HSE06 hybrid DFT predicts that Coᵢ in zinc-blende Si₀.₅Ge₀.₅ (F4̄3m) (ordered phase of the alloy, minimum-energy defect configuration at each q) (remark: the spin is unsure; a charge isn't stable at this strain; not checked against measurements) has a change in formation energy at -2% biaxial strain in the (001) plane (charge 0) of 33 meV and a change in formation energy at +2% biaxial strain in the (001) plane (charge 0) of -123 meV.
r2SCAN+rVV10 gives an O vacancy in the interfacial region of orthorhombic Hf₀.₅Zr₀.₅O₂(100) on amorphous Al₂O₃ (0.0 Å into the amorphous Al2O3 from interface 1, total charge 0, reaction: among the atoms of the O vacancy + H2, a step that breaks Al-H and Al-H and forms Zr-H and Hf-H) (remark: one path at one site in one model; not checked against measurements) an energy of the initial state relative to the neutral site alone and H2 in the gas of -1.34 eV.
transition-state theory on HSE06-D3(BJ)//r2SCAN+rVV10 gives the reaction N-H* + RuCpEt(CO)2 → N-Ru(C5H5)(CO)2* + C2H6 (RuCpEt(CO)2 = dicarbonyl(cyclopentadienyl)(ethyl)ruthenium) on amorphous Si3N4 with 4.3 NH2 and 4.3 NH per nm² (1.16 nm² cell, gas at 10 Pa) (remark: r2SCAN+rVV10 missed its lab check on sticking probabilities; its edge-sharing tetrahedra may be unusually reactive; one patch of a glass that a learned potential made; the slab has a lower form; with estimated vibrations) a log10 of the net rate per site in s⁻¹, ignoring competing reactions (150 °C) of -19.5, a log10 of the net rate per site in s⁻¹, ignoring competing reactions (250 °C) of -16.3, a log10 of the net rate per site in s⁻¹, ignoring competing reactions (350 °C) of -14.1 and a log10 of the net rate per site in s⁻¹, ignoring competing reactions (450 °C) of -12.5.
transition-state theory on RPBE//r2SCAN+rVV10 gives the etch step (*O)2Si(OH)2 + HF(g) → (*O)SiF(OH)2 + *OH (HF breaking the Si-O back bond) on OH-covered amorphous SiO₂ (4.1 nm⁻²) (initial Si site coordination: 4 O at 1.60/1.63/1.64/1.64 Å, A_cell = 1.45 nm²) (remark: r2SCAN+rVV10 missed its lab check on barriers; one patch of a glass that a learned potential made; one site of one small amorphous model; the surface is metastable, as it has a lower form) a log10 of the rate of crossing the barrier in s⁻¹ (from the gas at 1 Torr, per free site, 25 °C) of -14.2, a log10 of the rate of crossing the barrier in s⁻¹ (from the gas at 1 Torr, per free site, 250 °C) of -7.0, a log10 of the rate of crossing the barrier in s⁻¹ (from the gas at 1 Torr, per free site, 600 °C) of -3.1 and a log10 of the rate constant of crossing the barrier in s⁻¹ (from the adsorbed state, 25 °C) of -6.4.
a collision-limit estimate on r2SCAN-D4//PBE0-D3(BJ) predicts that the gas-phase reaction Hf(OMe)3(OEt) → Hf(OMe)2(OEt) + OMe (remark: not checked against measurements) has a log10 of an upper bound on the high-pressure rate constant in s⁻¹ (200 °C) of -30.9, a log10 of an upper bound on the high-pressure rate constant in s⁻¹ (300 °C) of -21.9 and a log10 of an upper bound on the high-pressure rate constant in s⁻¹ (400 °C) of -15.7.
LAK on r2SCAN geometries predicts that an In atom (bonded to 6 O; 3.44 Å from the defect) at interstitial H (charge +1; as a hydroxyl; nearest metals Zn at 2.3 Å, Zn at 2.5 Å, Ga at 2.5 Å, In at 2.9 Å and Ga at 3.0 Å) in amorphous phase of In-Ga-Zn-O with 1:1:2 cation stoichiometry (remark: such values missed their lab check, which had only other elements; a learned potential made the glass) has a quadrupole coupling C_Q of ¹¹⁵In of -173 MHz.
r2SCAN meta-GGA predicts that an In atom (neighbours O at 2.07, 2.10, 2.13, 2.18 and 2.29 Å; nearest metal In at 3.13 Å; 2.34 Å from the defect) at an O vacancy (charge +2; the missing O was bonded to 4 In; nearest metals In at 1.8 Å, In at 2.3 Å, In at 2.7 Å, In at 2.7 Å and In at 3.4 Å) in amorphous In-Zn-O with In:Zn = 1:1 (remark: such values missed their lab check, which had only other elements; a learned potential made the glass; the structure isn't a minimum in HSE06; includes a lasting rearrangement of the glass) has a quadrupole coupling C_Q of ¹¹⁵In of -176 MHz and a field-gradient asymmetry η of 0.53.
rev-vdW-DF2//r2SCAN+rVV10 gives the reaction HfCp(NMe2)3 → C11H22HfN3* + H* (by C-H scission; HfCp(NMe2)3 = (cyclopentadienyl)tris(dimethylamido)hafnium) at a full inhibitor layer of methanesulfonic acid (bound by MeSO3H → CH3SO3* + ½ H2; 5.4 per nm²) on bare Cu(111) (1.48 nm² cell) (remark: not checked against measurements; a spectator ligand has slipped on or left its metal; an unconfirmed saddle; the inhibitors move aside, over an unknown barrier; the reference layer relaxed to a lower form) a transition-state energy (relative to the separated reactants) of 1.37 eV, an activation barrier (from the adsorbed state) of 2.00 eV and a shift of the transition-state energy by the inhibitor (inhibited less uninhibited surface, each at its best site) of 1.71 eV.